Mg(ClO4)2·6H2O (Pmn21): calculated and measured properties

Density: calculated: r2SCAN+D3 2.06 g/cm³ | lab: 1.97 g/cm³; 1.98 g/cm³
Formation energy: calculated: r2SCAN+D3 -0.909 eV/atom | lab: -583.2 kcal/mol for Mg(ClO4)2(H2O)6, or -0.8721 eV/atom (formation enthalpy); -584.5 kcal/mol for Mg(ClO4)2(H2O)6, or -0.874 eV/atom (formation enthalpy, 298 K); -2446 kJ/mol for Mg(ClO4)2(H2O)6, or -0.8742 eV/atom (formation enthalpy, 298 K)